[transition-state theory on PBEsol with r2SCAN+rVV10's prefactor] isolated Hf adatom at the A-type step (square microfacet) of Re(0001) (remark: the same calculation in r2SCAN+rVV10 missed its lab check on barriers; the prefactor is assumed, and may be tenfold off): k_ex,down per path (T = 25 °C) = 0.0042 s⁻¹, k_ex,down per path (T = 100 °C) = 3.5 s⁻¹, k_ex,down per path (T = 250 °C) = 7500 s⁻¹, k_ex,down per path (T = 400 °C) = 530000 s⁻¹
[HSE] C-type Y2O3, substitutional In impurity at the Y site (In_Y), substitutional site 8a, coordination number 6 with O ligands, mean bond length at the site 2.28 Å: minimum In–O interatomic distance in charge state 0 = 2.23 Å, displacement of In from the lattice site in charge state 0 = 0.00 Å, minimum In–O interatomic distance in charge state -2 = 2.61 Å, displacement of In from the lattice site in charge state -2 = 0.34 Å
[r²SCAN] wurtzite ZnO (P63mc), Si on Zn's site next to Sn on Zn's site, charge +2, Cs symmetry: average distance between the defect Si atom and 4 neighboring O atoms = 1.654 Å, total magnetic moment (spin contribution) = 0 Bohr magnetons
[r2SCAN molecular dynamics] HfO2, oxygen recoil atom, baddeleyite, monoclinic, a < b < c, β = 99°, PKA with 3 Hf nearest bonded neighbours, 192 atoms, 0 K, PKA [-0.48 0.21 1], angle to a bonded-neighbour direction 46°, impact parameter 1.1 Å relative to the O atom 2.5 Å ahead, E_R = 88.7 eV, single trajectory (remark: the pseudopotentials are a few % off in the closest collision): recoil atom kinetic energy after 27.49 fs = 2.70 eV, recoil atom kinetic energy after 41.47 fs = 12.17 eV, recoil atom kinetic energy after 61.79 fs = 5.23 eV, recoil atom kinetic energy after 92.92 fs = 0.23 eV, recoil atom kinetic energy after 138.65 fs = 1.34 eV, recoil atom kinetic energy after 207.67 fs = 0.10 eV